Simulation summary

When Ba3CdInSb4 [Cm] is calculated with RPBE (remark: doubtful: the cell and its end members may not have kept one structure), the energy of mixing from Ba3Cd2Sb4 and Ba3In2Sb4 in the C2/m structure is 6.257 meV/atom.